tetragonal Pt2BaAs2 (100) surface (I4/mmm, No. 139), 4.5 Å film by HSE06 → work function 3.63 eV
rhombohedral AuSb (11-20) surface (R-3m, No. 166), 8.2 Å film by r²SCAN → work function 4.53 eV
monoclinic TaHf2Se4Te2 (C2/m, No. 12), 2D slab, 2 layers by r²SCAN → work function 4.83 eV
Cu3Au-type InPt3 (111) surface, 9.2 Å film by PBEsol → work function 4.99 eV